{"compound": "m-zirconia", "system": "Y dopant on a Zr site, N↑ − N↓ equivalent to 2 μB at q = +1 and 1 μB at q = 0, higher-lying local minimum at q = +1", "method": "DD-r2SCAN", "remark": "the same atoms are lower as another defect; the host also self-traps holes; from an extrapolated curve; such barriers missed their lab check, and real ones can be far lower", "classical hole capture barrier at charge 0 from the configuration coordinate diagram [eV]": 0.05, "Marcus barrier for hole capture in charge state 0 [eV]": 0.06}
{"compound": "alpha-beryllium oxide", "system": "B dopant on a Be site, N↑ − N↓ equivalent to 1 μB at q = -2 and 0 μB at q = -3, higher-lying local minimum at q = -2", "method": "HISS", "remark": "one charge is never the lowest (negative U); one vibration describes it poorly; such barriers missed their lab check, and real ones can be far lower", "electron capture barrier Eb (classical, CCD, initial charge state q = -2) [eV]": 0.13, "Marcus activation energy for electron capture by the defect in charge state -2 [eV]": 0.02}
{"compound": "monoclinic HfO2", "space_group": "P21/c", "system": "La on Hf's site next to interstitial Cu, net spin 1 μB at charge +1 and 0 μB at charge 0", "method": "HSE", "remark": "one vibration describes it poorly; the host also self-traps holes; such barriers missed their lab check, and real ones can be far lower", "classical hole capture barrier at charge 0 from the configuration coordinate diagram [eV]": 0.22, "Marcus barrier for hole capture in charge state 0 [eV]": 0.16}
{"compound": "beta-silicon nitride", "system": "complex of a P dopant on a Si site and a Ge dopant on a Si site, M_tot = 0 μ_B at q = +1, M_tot = 1 μ_B at q = 0", "method": "r²SCAN", "remark": "one charge is never the lowest (negative U); from an extrapolated curve; such barriers missed their lab check, and real ones can be far lower", "electron capture barrier Eb (classical, CCD, initial charge state q = +1) [eV]": 0.01}